First-principles data

Crystal	Space group	Functional	Remark	Result
K3Ho2ScO6	C2/m, No. 12	HSE	4f levels left out	calculated minimum direct band gap 5.62 eV
CuTaSe3	Pnma, No. 62	r²SCAN	-	mean net atomic charge of Cu from Bader analysis 0.37 e; mean net atomic charge of Ta from Bader analysis 1.85 e; mean net atomic charge of Se from Bader analysis -0.74 e
BaGeV2O8	C2/m, No. 12	r2SCAN+SOC	-	r2SCAN+SOC band gap 3.49 eV
ordered MoAs0.5P1.5	Cm, No. 8	r²SCAN	-	mean Mo Bader volume 13.5 Å³; mean As Bader volume 17.5 Å³; mean P Bader volume 15.8 Å³